Calculated properties

At the RPBE//r2SCAN+rVV10 level, a neutral In atom on Al's site in H-covered AlN(0001) (H on three top atoms in four, 1.00 nm² cell) (remark: r2SCAN+rVV10 missed its lab check; includes a rearrangement of the surface) shows a segregation energy from the fifth atomic layer to the top atomic layer (a covered site) (negative if favourable) of -1.22 eV, a segregation energy from the fifth atomic layer to the top atomic layer (a threefold site) (negative if favourable) of -0.63 eV and a segregation energy from the fifth atomic layer to the third atomic layer (negative if favourable) of 0.02 eV.
At the r2SCAN-D4/SMD//B3LYP-D4 level, the aqueous cleavage of the Si-O bond of Si(CH(CH3)2)(OH)2-OSiH3 (a cluster model of a low-k film or a silane's monolayer) by acid hydrolysis with H3O⁺ (3 further explicit waters, etchant at 1 mol/L, associative path) (remark: this method missed its lab check; the change with temperature is unreliable; probably too high, as the hydronium must stay beside the bond) shows a common logarithm of the transition-state theory (TST) rate per bond per second in 1 molar etchant at 80 °C of -2.7 and a common logarithm of the transition-state theory (TST) rate per bond per second in 1 molar etchant at 160 °C of -1.7.
At the r2SCAN+rVV10 level, MoO2Cl2 adsorbed on a full inhibitor layer of acetylacetone (enol) (bound by Hacac + OH* → C5H7O2* + H2O; 0.7 per nm²) on methyl-functionalized amorphous SiO2 (model of SiOCH) with 2.8 Si-CH3/nm² and 1.4 OH/nm² (1.45 nm² cell) (remark: not checked against measurements; one patch of a glass that a learned potential made; the slab may have a lower form) shows an energy of molecular adsorption, with negative values meaning bound of -0.47 eV.
At the transition-state theory on r2SCAN+rVV10 level, the reaction N (adatom) + As (top layer) → N (top layer) + As (adatom) (an adatom's exchange into the top layer) on clean AlAs(110) surface (1.36 nm² cell) (remark: not checked against measurements; a lower path may exist) shows a log10 k (k in s⁻¹) at 400 °C of 10.7, a log10 k (k in s⁻¹) at 550 °C of 11.0 and a log10 k (k in s⁻¹) at 700 °C of 11.3.